When Sc3Cu4Ge2 in P-62m (no spin) is calculated with DFT (r2SCAN), the shear modulus is 64 GPa and the Young's modulus is 161 GPa.

We ran DFT (r2SCAN) on trigonal Ni3FeS4 in #164 and found that its volume is 14.3 Å³ per atom.

When trigonal Ca3Mg3N4 in #156 is calculated with hybrid DFT (HSE06), the computed band gap is 2.19 eV.

We ran the Bethe-Salpeter equation (on r2SCAN's bands, from HSE06's gap) on monoclinic P2TeO7 in #9 (gap: HSE06) and found that its photon energy of the first bright exciton (counted from HSE06's gap) is 4.35 eV.

When CsLiWO4 in I-4 is calculated with hybrid DFT (HSE06), the computed band gap is 6.27 eV.

We ran DFT-PBE on YGe3 in Cmcm and found that its formation energy is -0.47 eV per atom.

When CaCu2O2 in I41/amd is calculated with DFT (r2SCAN), the density is 5.07 g/cm³ and the cohesive energy is 4.65 eV/atom.

When monoclinic Pd2SeS3 in #9 is calculated with hybrid DFT (HSE06), the computed band gap is 1.72 eV.

We ran DFT (r2SCAN) on tetragonal WBe2B2 in #139 and found that its magnetic moment is 0.00 μB per atom.

We ran DFT (r2SCAN) on tetragonal Ti2MnCu in #129 and found that its computed band gap is 0.00 eV.

When Sr3Cr2W2O12 in Pn-3m is calculated with r2SCAN+U, the magnetic moment is 0.00 μB per atom.

We ran DFT (r2SCAN) on NaCrN2 in R-3m and found that its formation energy is -0.29 eV per atom.